Simulation summary

Si: silicon with 1 Na added and 3 Si removed, in charge state −1, structure 7e6770 by DFT (r2SCAN) => energy relative to the starting structure -2.75 eV